First-principles data

Formula & Symmetry & System & Method & Remark & Result \\
\hline
wurtzite Al0.75Sc0.25N with Ca on 2.08% of the cation sites and Hf on 2.08% of the cation sites & - & stress-free, one quasi-random Al34Sc12HfCaN48 cell & r2SCAN & not checked against measurements & cell length a 3.246 Å; lattice constant c 5.034 Å \\
wurtzite beryllia & P6$_3$mc & beryllium-site lithium, charge -1, no free-carrier scattering, averaged over directions & r2SCAN + T-matrix and Boltzmann transport & this method missed its lab check on dopants that give free carriers; the defect's scattering is probably a little low & defect concentration n$_d$ that lowers κ$_L$ by 10% at 300 K 1.8e+19 cm⁻³; defect concentration n$_d$ that lowers κ$_L$ by 50% at 300 K 2.4e+20 cm⁻³ \\
amorphous Ta2O5 with 4.7 OH per nm² & - & H2O adsorbed on a full inhibitor layer of acetic acid (bound by AcOH + OH* → C2H3O2* + H2O; 3.9 per nm²), 1.27 nm² cell & transition-state theory on HSE06-D3(BJ)//r2SCAN+rVV10 & r2SCAN+rVV10 missed its lab check on layers' densities and losses; includes a rearrangement of the surface; one patch of a glass that a learned potential made; the reference surface relaxed to a lower form; the slab has a lower form & Arrhenius activation energy of molecular desorption at 250 °C 1.00 eV; base-10 logarithm of the rate constant for desorption of the intact molecule in s⁻¹ at 150 °C 5.5; base-10 logarithm of the rate constant for desorption of the intact molecule in s⁻¹ at 250 °C 7.7; base-10 logarithm of the rate constant for desorption of the intact molecule in s⁻¹ at 350 °C 9.3; base-10 logarithm of the rate constant for desorption of the intact molecule in s⁻¹ at 450 °C 10.3 \\
a shorted capacitor of polar (Pca21) Hf0.5Zr0.5O2 (001) between Ti-ended TiN(111) electrodes & - & 8 cation planes thick, ordered alloy, rock-salt TiN strained to fit the film, abrupt single-domain model, polarization counted from cubic fluorite, polarized from bottom to top, with one O vacancy between cation planes 1 and 2 from the bottom, on a site that is fourfold in the bulk, one per 79 Å², neutral cell & PBEsol with a finer k-mesh on r2SCAN+rVV10 geometries & not checked against measurements; the film became distorted at an interface & uncorrected E$_{form}$ per vacancy with μ set by O$_2$ at 0 K 5.88 eV \\
antipolar orthorhombic (Pbca) Hf0.5Zr0.5O2 with Ca on 9.38% of the cation sites and compensating vacancies on 4.69% of the O sites & - & stress-free, one quasi-random Zr15Hf14Ca3O61 cell & HSE06 on r2SCAN+rVV10 geometries & not checked against measurements & calculated electronic band gap (counting any defect levels) 5.3 eV \\
gaseous AlF3(NHMe2) & - & name: (dimethylamine)trifluoroaluminium & B2GP-PLYP-D3(BJ)//ωB97X-D3(BJ) & not checked against measurements; the ion is at best metastable; a dipole-bound anion wouldn't show in this basis & EA_ad (anion is a loosely bound fragment complex) -0.72 eV \\
diamond cubic silicon & Fd-3m & Si vacancy, charge +2, no free-carrier scattering, 1e20 defects/cm³, 300 K, relaxation-time approximation & HSE06 (partly with r2SCAN force constants) + T-matrix and Boltzmann transport & the same calculation in r2SCAN missed its lab check on dopants that give free carriers; the change in the bonds probably reaches beyond the atoms calculated; from a small supercell, whose images affect the defect strongly; a lower structure may have been missed; this charge state may not be the stable one; rough, as an atom is too loosely held to be harmonic & phonon frequency at 50% cumulative lattice thermal conductivity 2.4 THz; mean free path below which phonons carry 50% of the heat 61 nm \\
nickel atom replacing tungsten in a free-standing 2H-WSe$_2$ monolayer & - & - & r2SCAN+rVV10 & such values missed their lab check & (2−/−) defect level above the top of the valence band 1.98 eV; (2−/−) defect level below the bottom of the conduction band -0.28 eV; (-1/-2) transition level referenced to vacuum -3.37 eV \\
Pt(001)/P4mm-PbTiO$_3$(001)/Pt(001) junction in short circuit & - & 17 cation planes thick, ending in PbO, at -3% biaxial strain, fcc Pt strained to fit the film, abrupt single-domain model & r2SCAN+rVV10 & not checked against measurements & minimum in-plane principal strain applied to the electrode to match the film (positive for tension) -4.4 %; max. principal electrode strain for lattice matching to the film (tensile > 0) -4.4 % \\
hexagonal Laves phase Mg$_2$Ca & - & r2SCAN structure & r2SCAN & - & ρ₀λ product along a (constant mean free path approximation) 17.5 ×10⁻¹⁶ Ω m²; (ρ₀λ)_c, constant mean free path 15.9 ×10⁻¹⁶ Ω m²; resistivity scaling figure of merit ρλ (constant-λ approximation, from orientation-averaged σ) 16.9 ×10⁻¹⁶ Ω m² \\
aqueous Si–N cleavage of the SiF$_3$-NHSiH$_3$ cluster model of SiN_x with water as the reactant and H$_2$SO$_4$ as the promoter & - & 3 further explicit waters, etchant at 1 mol/L, its parts already together, associative path & LC-ωPBE-D3(BJ)/SMD//B3LYP-D4 & this method missed its lab check; rough, as its top isn't a saddle; ωB97M-V's Si-N barriers are far below those from measured etch rates & largest free energy barrier at 25 °C measured from the reactants or any preceding minimum 52.9 kJ/mol; log10(k$_{Eyring}$/s⁻¹) per bond at 25 °C with 1 mol/L pre-associated etchant 3.5 \\
gas-phase reaction Si(NMe2)3(OEt) → Si(NMe2)2(OEt) + NMe2 & - & - & ωB97M-V//PBE0-D3(BJ) & not checked against measurements & BDE_298 428.7 kJ/mol; Δ$_r$G (298 K, 1 bar) 366 kJ/mol; Δ$_r$G (500 K, 1 bar) 323 kJ/mol; Δ$_r$G (700 K, 1 bar) 282 kJ/mol \\
Si0.5Ge0.5(100)-(2×1), with one F on each dimer atom & - & etch step (*Ge)SiF3 + H(g) → *Ge• + SiHF3(g) (H• breaking the last Si-Ge back bond, from the Si side; once the site has reacted with 2 F2), at a site where one Si atom starts bonded to F at 1.56, F at 1.59, F at 1.59, Ge at 2.36 Å, 1.22 nm² cell & RPBE//r2SCAN+rVV10 & not checked against measurements; one random arrangement of the alloy & pre-reaction adsorption energy, negative for a bound state 0.08 eV; reaction energy from the separated reactants to the separated products -2.61 eV \\
gaseous VCl3(SH) & - & name: trichloro(sulfanyl)vanadium & ωB97M-V without VV10//ωB97X-D3(BJ) & not checked against measurements & mean static electronic polarizability volume α′ 15.5 Å^3 \\
rhodium germanide (RhGe) & Pnma & r2SCAN structure, axes b < a < c & HSE06 & - & mean Fermi velocity v$_F$ 5.93 ×10⁵ m/s \\
HCOOH adsorbed on chlorinated rutile TiO2(110), with 2.6 terminal Cl and 2.6 bridging Cl per nm² & - & coverage 0.87 per nm², intact & r2SCAN+rVV10 & - & shortest bond from adsorbate O to surface Ti 2.05 Å; shortest H-bond length, O-H···O, measured from the adsorbate's H to the acceptor O 1.55 Å; largest adsorption-induced change in C-O bond length -0.060 Å; largest adsorption-induced change in O-H bond length 0.048 Å; largest adsorption-induced change in C-H bond length -0.005 Å \\
ruthenium aluminide (RuAl) & Pm-3m & [1-11] step on the (110) surface, unreconstructed, one layer high, from the vicinal (4 3 -1) surface with terraces 8.5 Å wide, for the Al atom with 12 neighbours within 3.09 Å & PBEsol & - & displacement u$_⊥$ from the bulk lattice site (normal to the vicinal plane, positive outwards) 0.02 Å; average bond length change relative to bulk -0.1 % \\
the gas-phase dissociative electron attachment e⁻ + Ta(NEt)I3 → Ta(NEt)I2 + I⁻ & - & - & ωB97M-V//ωB97X-D3(BJ) & not checked against measurements & thermochemical onset at 0 K 0.40 eV \\
amorphous indium gallium zinc oxide with an atomic ratio of In:Ga:Zn = 2:1:1 & - & O atom (bonded to 2 In, 1 Ga and 1 Zn; 2.94 Å from the defect) at an O vacancy (charge 0; the missing O was bonded to 1 In, 1 Ga and 1 Zn; nearest metals Ga at 1.4 Å, In at 1.8 Å, Zn at 2.0 Å, In at 3.6 Å and In at 3.8 Å) & LAK on r2SCAN geometries & such values missed their lab check; a learned potential made the glass & ¹⁷O quadrupole coupling constant (C_Q) 0.86 MHz \\
interstitial C in the coincidence interface between N-terminated WC-type TaN(0001) and Si-terminated CoSi$_2$(111) & - & one solute atom per 0.86 nm², matched at 7:12 surface cells, rotated by 10.9°, TaN strained by -2.2% and -2.2% & r2SCAN & this method missed its lab check; an idealized interface, with no sites tried inside the TaN; a lower structure may exist; the clean interface may be only metastable; a lower, rearranged form isn't counted; the conductor would break within itself first; the fracture surfaces are metastable & Rice-Wang change in work of separation per solute atom, solute on the CoSi$_2$ fracture surface (negative if embrittling) 1.80 eV; segregation-induced change in W$_{sep}$ per unit area (solute staying on the CoSi$_2$ fracture surface) 0.34 J m-2 \\
monoclinic HfO2 & P21/c & S on O's site, on the O site with 3 Hf neighbours at a mean 2.08 Å, net spin 0 μB at charge +2 and 1 μB at charge +1 & DD-r2SCAN & it has rearranged away from the named sites; one charge is never the lowest (negative U) & total mass-weighted distortion ΔQ (+2/+1) 4.21 amu^½ Å; largest atom displacement on changing charge state, +2/+1 0.40 Å \\
bare W(110) & - & ordered monolayer of the sulfonic acid C12H26O3S (R-SO3H → RSO3* + ½ H2, R = dodecyl), 4.72 molecules per nm², 1 per cell & optB88-vdW on rev-vdW-DF2 geometries & not checked against measurements & energy change per molecule on reaction of the gas with the uncoated surface (negative if energy is released) -3.93 eV \\
gas-phase EI fragmentation pathway TiHF + e⁻ → TiF + H⁺ + 2e⁻ & - & - & ωB97M-V//ωB97X-D3(BJ) & not checked against measurements & thermochemical onset at 0 K 16.30 eV \\
Ga$_2$O$_3$ in the amorphous phase & - & H atom (neighbours Ga at 1.56 Å (which has 3 O), Ga at 2.04 Å (3 O); nearest O at 2.55 and 2.56 Å) at an O vacancy holding one H (charge -1; as H on metal; the missing O was bonded to 3 Ga; nearest metals Ga at 1.5 Å, Ga at 1.7 Å, Ga at 2.2 Å, Ga at 2.9 Å and Ga at 3.4 Å) & HSE06 on r2SCAN geometries & such values missed their lab check, which had only other elements; a learned potential made the glass; metals trap two of the electrons, and in HSE06 such forms are almost never as stable as charge +1; includes a lasting rearrangement of the glass & ²H quadrupole coupling C_Q (eQV_zz/h) 0.081 MHz; asymmetry η$_Q$ of the quadrupole coupling tensor 0.18 \\